Calculated properties

- surface-hydroxylated anatase TiO2(001) (4.7 OH_t/nm²), surface Ti atom (bonded to 6 O; 1.5 Å below the adsorbate-free surface's top heavy atom; Ti-O 1.81 to 2.16 Å) beside intact adsorbed ZrCl4, adsorbed at a surface density of 0.78 × 10¹⁴ per cm²: r²SCAN ΔSCF on r²SCAN+rVV10 geometries (remark: its lab check passed, but had no case like this; the real surface's full reconstruction is left out; less sure, as electrons probably drifted into a level that the hole pulls down; less sure for a transition metal in a compound) Ti 2p3/2 core-level shift with respect to the substrate line -0.28 eV, Ti 2p3/2 final-state shift vs. the substrate line 0.24 eV